compound; case; method; remark; highest harmonic vibrational frequency of the defect atoms (host fixed) [cm⁻¹]; Bader charge on that Cl atom [e]
Cl_O in a-InGaZnO4; charge -1, as a chloride ion, with two electrons trapped near it, with Cl bonded to Zn at 2.35 Å, In at 2.58 Å, In at 2.74 Å, In at 2.94 Å; r2SCAN; "a learned potential made the glass; in a larger cell the conduction band may take its electrons; the ion has left its site, so it's more like an interstitial near a neutral vacancy"; 271; -0.68